Simulation summary

DFT-r2SCAN gives Ag6MgF8 (R-3) a root mean square atomic displacement (Ag, ∥ c, 298 K) of 0.134 Å, a root-mean-square displacement of silver perpendicular to the c axis at 298 K of 0.145 Å, a root mean square atomic displacement (Mg, ∥ c, 298 K) of 0.098 Å, a root-mean-square displacement of magnesium perpendicular to the c axis at 298 K of 0.103 Å, a root mean square atomic displacement (F, ∥ c, 298 K) of 0.150 Å and a root-mean-square displacement of fluorine perpendicular to the c axis at 298 K of 0.137 Å. DFT-r2SCAN gives AsBePSi (No. 24) a Be a-axis RMS displacement at 298 K of 0.088 Å, an rms displacement of Be along the b axis at 298 K of 0.088 Å, a root mean square atomic displacement (Be, ∥ c, 298 K) of 0.088 Å, a Si a-axis RMS displacement at 298 K of 0.074 Å, an rms displacement of Si along the b axis at 298 K of 0.074 Å and a root mean square atomic displacement (Si, ∥ c, 298 K) of 0.074 Å.